compound & space group & system & theory & remark & result \\
\hline
IrCo5Ag2 & Amm2 & - & HISS & - & electronic density of states near the Fermi level (within about 0.2 eV) 0.321 states/eV per atom; near-E$_F$ spin polarization -40.79 %; largest single-site spin moment (m$_{max}$) 2.099 μ_B \\
cadmium tin telluride (CdSnTe$_2$) & P4/mmm, tetragonal & - & WC & - & electronic density of states near the Fermi level (within about 0.2 eV) 0.240 states/eV per atom; average Fermi velocity 6.448 10⁵ m/s \\
Nb-W-Ir compound NbWIr$_6$ & P$\bar{6}$m2, hexagonal & - & r²SCAN & - & electronic density of states near the Fermi level (within about 0.2 eV) 0.435 states/eV per atom \\
GeBi$_2$Se$_2$Te$_2$ & R$\bar{3}$m, rhombohedral & - & WC & - & electronic density of states near the Fermi level (within about 0.2 eV) 0.418 states/eV per atom \\
potassium calcium niobium oxide (KCaNb$_2$O$_6$) & Cmmm, orthorhombic & shear strain of +4.5% between the [010] and [001] directions & SCAN & - & electronic density of states near the Fermi level (within about 0.2 eV) 0.180 states/eV per atom \\
manganese platinum sulfide (MnPtS$_2$) & R$\bar{3}$m, rhombohedral & - & PBEsol+SOC & - & electronic density of states near the Fermi level (within about 0.2 eV) 0.432 states/eV per atom; largest single-site spin moment (m$_{max}$) 1.859 μ_B; largest absolute orbital contribution to an atom's magnetic moment 0.017 μ_B \\
Ca-Pt-Al compound Ca$_2$Pt$_2$Al & Immm, orthorhombic & uniaxial strain ∥ [001]: +1.5% & DFT-LDA & - & electronic density of states near the Fermi level (within about 0.2 eV) 0.421 states/eV per atom \\
ScHfBi & P4/nmm & - & r²SCAN & - & electronic density of states near the Fermi level (within about 0.2 eV) 0.783 states/eV per atom; Hill-averaged shear modulus G$_H$ 33.21 GPa; Young's modulus (Voigt–Reuss–Hill average) 87.81 GPa; second-order elastic constant C$_{11}$ 107.8 GPa; second-order elastic constant C$_{12}$ 65.38 GPa; second-order elastic constant C$_{13}$ 60.42 GPa \\
1T-HfTe2 & P-3m1 & +3.6% shear strain between [11-20] and [0001] & r²SCAN+rVV10 & - & electronic density of states near the Fermi level (within about 0.2 eV) 0.168 states/eV per atom; average Fermi velocity 3.697 10⁵ m/s \\
niobium boride (Nb$_3$B$_2$) & P4/mbm, tetragonal & - & GGA-PBEsol & - & electronic density of states near the Fermi level (within about 0.2 eV) 0.261 states/eV per atom \\
Li3SbS4 & I4/mmm & at 3 GPa & r²SCAN+D4 & doubtful: the average over energy may be far from the value at the Fermi level itself, and can even change the other way & electronic density of states near the Fermi level (within about 0.2 eV) 0.447 states/eV per atom \\
Ta-Ir-Al compound TaIr$_2$Al$_5$ & I4/mmm, tetragonal & - & AM05 & - & electronic density of states near the Fermi level (within about 0.2 eV) 0.154 states/eV per atom \\
Ag3Al5 & Pmmm & on the lattice of Ag3Sn5 & HSE & - & electronic density of states near the Fermi level (within about 0.2 eV) 0.394 states/eV per atom \\
Al$_3$Y$_3$AgCuZn & P$\bar{6}$, hexagonal & - & DFT-LDA & - & electronic density of states near the Fermi level (within about 0.2 eV) 0.559 states/eV per atom \\
ZrRu3N4 & Cmmm & - & optB86b-vdW & - & electronic density of states near the Fermi level (within about 0.2 eV) 0.967 states/eV per atom \\
Hf-Zr-Rh compound Hf$_4$ZrRh & P4/mmm, tetragonal & uniaxial strain ∥ [001]: +1%, transverse dimensions constant & GGA-PBEsol & - & electronic density of states near the Fermi level (within about 0.2 eV) 1.019 states/eV per atom; total energy per atom referenced to zero strain 0.648 meV per atom; applied uniaxial stress (σ > 0 for tension) 1.389 GPa \\